Calculated properties

| Formula | Space group | Theory | Bulk modulus B$_{0}$ [GPa] | experiment |
|---|---|---|---|---|
| CaF2 | Fm-3m | PBEsol | 87 | bulk modulus 82.71 GPa (single crystal) |
| Ti$_{3}$W$_{4}$ | #160 | MACE-MPA-0 (machine-learned potential) | 195 | - |
| Hg3ZnSTe3 | Amm2 | Stillinger-Weber (force field) | 49 | - |
| AuAsS2 | Pm | rev-vdW-DF2 | 24 | - |
| SnIn$_{2}$Sr$_{3}$Ge | #44 | PBEsol | 38 | - |
| Sn$_{3}$Ni$_{2}$ | #194 | PET-OMAD-S (machine-learned potential) | 102 | - |
| SnPtIrSc | #119 | PBEsol | 186 | - |
| Ga2AlBAs4 | R3m | PET-MAD-S 1.6 (machine-learned potential) | 76 | - |
| LiBa$_{2}$O$_{2}$Br | #166 | SevenNet-0 (machine-learned potential) | 39 | - |
| YNbO4 | P2/c | PBEsol | 161 | - |
| Ni$_{2}$CuMgC | #123 | PBEsol | 178 | - |
| MgSnZn2Te4 | C2/m | PBEsol | 56 | - |